alpha-Al2O3 (R-3c), point defect Cr_{Al}, charge 0, spin 3/2, about C3 symmetry, nucleus: O with 3 Al at 1.85 to 1.99 Å and 1 Cr at 1.99 Å, 1.99 Å from the atom with the most spin, mean of 3 alike by HSE06 hybrid DFT -> net p spin on the atom (in its PAW sphere) -0.004 electrons
monoclinic HfO2 (P21/c), C on O's site next to C on O's site, charge +1, spin 1/2, on the O site with 3 Hf at a mean 2.08 Å and the O site with 3 Hf at a mean 2.08 Å, about C1 symmetry, nucleus: O with 4 Hf at 2.10 to 2.29 Å, 3.63 Å from the atom with the most spin by HSE06 hybrid DFT -> net p spin on the atom (in its PAW sphere) 0.007 electrons
quartz (O2Si) (P3221), Hf_{Si}–O_{i}, charge -1, spin 1/2, about C1 symmetry, nucleus: O with 2 Si at 1.59 to 1.61 Å, 2.61 Å from the atom with the most spin by HSE06 hybrid DFT -> net p spin on the atom (in its PAW sphere) 0.012 electrons
monoclinic O2Zr, point defect C_{O}, charge +2, spin 1, on the O site with 3 Zr at a mean 2.09 Å, about C1 symmetry, nucleus: O with 1 C at 1.32 Å and 2 Zr at 2.19 to 2.23 Å, 1.32 Å from the atom with the most spin by HSE06 hybrid DFT (remark: this charge is never the stable one; the ground state is unsure) -> net p spin on the atom (in its PAW sphere) 0.182 electrons
β-Si3N4 (P63/m), P on Si's site next to P on Si's site, charge +1, spin 1/2, about C1 symmetry, nucleus: N with 2 P at 1.58 to 2.08 Å and 1 Si at 1.73 Å, 2.08 Å from the atom with the most spin by HSE06 hybrid DFT (remark: this charge is never the stable one) -> net p spin on the atom (in its PAW sphere) 0.112 electrons
wurtzite GaN (P63mc), point defect Ga_{N}, charge +1, spin 3/2, about C3v symmetry, nucleus: N with 4 Ga at 1.92 to 1.95 Å, 3.23 Å from the atom with the most spin, mean of 3 alike by HSE06 hybrid DFT -> net p spin on the atom (in its PAW sphere) 0.052 electrons
wurtzite AlN, O_{N}–H_{i}, charge +1, spin 1/2, about Cs symmetry, nucleus: N with 4 Al at 1.89 to 1.91 Å and 1 H at 2.08 Å, 2.08 Å from the atom with the most spin, mean of 2 alike by HSE06 hybrid DFT (remark: this charge is never the stable one) -> net p spin on the atom (in its PAW sphere) 0.059 electrons
beta-Ga2O3 (C2/m), Si_{Ga}–O_{i}, charge 0, spin 1/2, on the Ga site with 4 O at a mean 1.84 Å, about C1 symmetry, nucleus: O with 3 Ga at 1.81 to 1.94 Å, 4.43 Å from the atom with the most spin by HSE06 hybrid DFT (remark: this charge is never the stable one) -> net p spin on the atom (in its PAW sphere) 0.014 electrons